Calculated properties

* NH₂ adsorbed on Mo(110)-(2×1)-O with 0.5 ML O in threefold hollows, coverage 0.89 per nm², intact: RPBE shortest bond from adsorbate N to surface Mo 2.19 Å